HfTiCo2B6 (C2/m), at 5 GPa
functional: PBEsol
mean atomic volume: 8.4 Å³ per atom

TaMoV2GeSi (Pm)
functional: PET-OMat-S (machine-learned potential)
mean atomic volume: 14.7 Å³ per atom